Simulation summary

hybrid DFT (HSE06) gives Ba2 Bi1 [#139] (r2SCAN lattice parameters and atomic positions) (remark: without dispersion, so weakly bound layers or chains may lie too far apart) a Sharvin conductance per unit area through the (001) plane of 0.0277 ×10¹⁵ S/m², a Sharvin conductance per unit area through the (100) plane of 0.150 ×10¹⁵ S/m², a Sharvin conductance per unit area through the (110) plane of 0.137 ×10¹⁵ S/m², a Sharvin conductance per unit area through the (101) plane of 0.144 ×10¹⁵ S/m² and a Sharvin conductance per unit area through the (111) plane of 0.135 ×10¹⁵ S/m².
DFT (r2SCAN) gives As2 Cu4 Sr1 [#166] (r2SCAN lattice parameters and atomic positions) a Sharvin conductance per unit area through the (0001) plane of 0.197 ×10¹⁵ S/m², a Sharvin conductance per unit area through the (10$\bar{1}$0) plane of 0.246 ×10¹⁵ S/m², a Sharvin conductance per unit area through the (11$\bar{2}$0) plane of 0.239 ×10¹⁵ S/m² and a Sharvin conductance per unit area through the (10$\bar{1}$1) plane of 0.250 ×10¹⁵ S/m².
r²SCAN + spin-orbit coupling gives In1 Pd2 [#62] (r²SCAN meta-GGA geometry, axes labelled c, a, b from longest to shortest) a Sharvin conductance per unit area through the (001) plane of 0.661 ×10¹⁵ S/m², a Sharvin conductance per unit area through the (100) plane of 0.424 ×10¹⁵ S/m², a Sharvin conductance per unit area through the (010) plane of 0.597 ×10¹⁵ S/m², a Sharvin conductance per unit area through the (110) plane of 0.543 ×10¹⁵ S/m², a Sharvin conductance per unit area through the (101) plane of 0.491 ×10¹⁵ S/m² and a Sharvin conductance per unit area through the (011) plane of 0.651 ×10¹⁵ S/m².
r²SCAN + spin-orbit coupling gives Ir5Sn7 [I4mm] (r2SCAN structure) a Sharvin conductance per unit area through the (001) plane of 0.209 ×10¹⁵ S/m², a Sharvin conductance per unit area through the (100) plane of 0.271 ×10¹⁵ S/m², a Sharvin conductance per unit area through the (110) plane of 0.278 ×10¹⁵ S/m², a Sharvin conductance per unit area through the (101) plane of 0.242 ×10¹⁵ S/m² and a Sharvin conductance per unit area through the (111) plane of 0.255 ×10¹⁵ S/m².
LAK gives In2 Li1 Rh1 [#225] (r2SCAN lattice parameters and atomic positions) a Sharvin conductance per unit area through the (001) plane of 0.795 ×10¹⁵ S/m², a Sharvin conductance per unit area through the (110) plane of 0.770 ×10¹⁵ S/m² and a Sharvin conductance per unit area through the (111) plane of 0.801 ×10¹⁵ S/m².
r²SCAN + spin-orbit coupling gives Al1 Au2 Ti1 [#225] (remark: not checked against measurements; the lattice has imaginary phonons at 295 K in one or more functionals) a Sharvin conductance per unit area through the (001) plane of 0.527 ×10¹⁵ S/m², a Sharvin conductance per unit area through the (110) plane of 0.544 ×10¹⁵ S/m², a Sharvin conductance per unit area through the (111) plane of 0.580 ×10¹⁵ S/m² and a direction-averaged specific Sharvin conductance of 0.552 ×10¹⁵ S/m².
DFT (r2SCAN) predicts that Rh1 Zr2 [#140] (r2SCAN lattice parameters and atomic positions) (remark: the lattice has imaginary phonons at 295 K in one or more functionals) has a Sharvin conductance per unit area through the (001) plane of 0.616 ×10¹⁵ S/m², a Sharvin conductance per unit area through the (100) plane of 0.707 ×10¹⁵ S/m², a Sharvin conductance per unit area through the (110) plane of 0.698 ×10¹⁵ S/m², a Sharvin conductance per unit area through the (101) plane of 0.681 ×10¹⁵ S/m² and a Sharvin conductance per unit area through the (111) plane of 0.699 ×10¹⁵ S/m².
r²SCAN + spin-orbit coupling gives D022 TaGa$_{3}$ (r2SCAN lattice parameters and atomic positions) a Sharvin conductance per unit area through the (001) plane of 0.126 ×10¹⁵ S/m², a Sharvin conductance per unit area through the (100) plane of 0.134 ×10¹⁵ S/m², a Sharvin conductance per unit area through the (110) plane of 0.129 ×10¹⁵ S/m², a Sharvin conductance per unit area through the (101) plane of 0.136 ×10¹⁵ S/m² and a Sharvin conductance per unit area through the (111) plane of 0.131 ×10¹⁵ S/m².
LAK gives Ge4 Rh1 [#152] (r2SCAN lattice parameters and atomic positions) a Sharvin conductance per unit area through the (0001) plane of 0.288 ×10¹⁵ S/m², a Sharvin conductance per unit area through the (10$\bar{1}$0) plane of 0.161 ×10¹⁵ S/m², a Sharvin conductance per unit area through the (11$\bar{2}$0) plane of 0.159 ×10¹⁵ S/m² and a Sharvin conductance per unit area through the (10$\bar{1}$1) plane of 0.212 ×10¹⁵ S/m².
DFT-PBEsol gives Cd1 Pd5 Se1 [#123] (r2SCAN lattice parameters and atomic positions) a Sharvin conductance per unit area through the (001) plane of 0.297 ×10¹⁵ S/m², a Sharvin conductance per unit area through the (100) plane of 0.276 ×10¹⁵ S/m², a Sharvin conductance per unit area through the (110) plane of 0.288 ×10¹⁵ S/m², a Sharvin conductance per unit area through the (101) plane of 0.294 ×10¹⁵ S/m² and a Sharvin conductance per unit area through the (111) plane of 0.291 ×10¹⁵ S/m².
DFT (r2SCAN) gives As1 Ru1 Zr1 [#189] (r2SCAN lattice parameters and atomic positions) a Sharvin conductance per unit area through the (0001) plane of 0.727 ×10¹⁵ S/m², a Sharvin conductance per unit area through the (10$\bar{1}$0) plane of 0.274 ×10¹⁵ S/m², a Sharvin conductance per unit area through the (11$\bar{2}$0) plane of 0.273 ×10¹⁵ S/m² and a Sharvin conductance per unit area through the (10$\bar{1}$1) plane of 0.630 ×10¹⁵ S/m².
DFT-PBEsol predicts that Ge2 La1 Rh2 [#139] (r2SCAN lattice parameters and atomic positions) has a Sharvin conductance per unit area through the (001) plane of 0.588 ×10¹⁵ S/m², a Sharvin conductance per unit area through the (100) plane of 0.368 ×10¹⁵ S/m², a Sharvin conductance per unit area through the (110) plane of 0.363 ×10¹⁵ S/m², a Sharvin conductance per unit area through the (101) plane of 0.421 ×10¹⁵ S/m² and a Sharvin conductance per unit area through the (111) plane of 0.399 ×10¹⁵ S/m².
LAK predicts that La3Ni4Si4 [Immm] (r2SCAN structure, axes a < b < c) has a Sharvin conductance per unit area through the (001) plane of 0.322 ×10¹⁵ S/m², a Sharvin conductance per unit area through the (100) plane of 0.547 ×10¹⁵ S/m², a Sharvin conductance per unit area through the (010) plane of 0.477 ×10¹⁵ S/m², a Sharvin conductance per unit area through the (110) plane of 0.506 ×10¹⁵ S/m², a Sharvin conductance per unit area through the (101) plane of 0.543 ×10¹⁵ S/m² and a Sharvin conductance per unit area through the (011) plane of 0.476 ×10¹⁵ S/m².
r²SCAN + spin-orbit coupling gives Ge1 Ni2 P1 [#57] (r2SCAN-relaxed structure, c < b < a) a Sharvin conductance per unit area through the (001) plane of 0.793 ×10¹⁵ S/m², a Sharvin conductance per unit area through the (100) plane of 0.633 ×10¹⁵ S/m², a Sharvin conductance per unit area through the (010) plane of 0.777 ×10¹⁵ S/m², a Sharvin conductance per unit area through the (110) plane of 0.726 ×10¹⁵ S/m², a Sharvin conductance per unit area through the (101) plane of 0.711 ×10¹⁵ S/m² and a Sharvin conductance per unit area through the (011) plane of 0.729 ×10¹⁵ S/m².
hybrid DFT (HSE06) predicts that As1 La5 Pb3 [#193] (r2SCAN lattice parameters and atomic positions) (remark: its Fermi surface is small, so slight doping could change this greatly; this method found a gap on its coarse mesh, which may be false) has a Sharvin conductance per unit area through the (0001) plane of 0.0226 ×10¹⁵ S/m², a Sharvin conductance per unit area through the (10$\bar{1}$0) plane of 0.0175 ×10¹⁵ S/m², a Sharvin conductance per unit area through the (11$\bar{2}$0) plane of 0.0177 ×10¹⁵ S/m² and a Sharvin conductance per unit area through the (10$\bar{1}$1) plane of 0.0207 ×10¹⁵ S/m².
DFT (r2SCAN) predicts that YCuPb [P63mc] (r2SCAN structure) has a Sharvin conductance per unit area through the (0001) plane of 0.0673 ×10¹⁵ S/m², a Sharvin conductance per unit area through the (10$\bar{1}$0) plane of 0.109 ×10¹⁵ S/m², a Sharvin conductance per unit area through the (11$\bar{2}$0) plane of 0.112 ×10¹⁵ S/m² and a Sharvin conductance per unit area through the (10$\bar{1}$1) plane of 0.102 ×10¹⁵ S/m².